First-principles data

At the MACE-MPA-0 (machine-learned potential) level, Mn3Ir (I4/mmm) (+1.2% (001) biaxial strain) shows an atomic volume of 12 Å³/atom.
According to GGA-PBEsol, Cd6SnSSe6 (R3m) has an atomic volume of 22 Å³/atom.
According to GGA-PBEsol, Pd6PtGe4 (P3m1) has an enthalpy of formation of -0.4 eV atom⁻¹.
At the r²SCAN level, TaCrIr6 (P4/mmm) shows an enthalpy of formation of -0.5 eV atom⁻¹.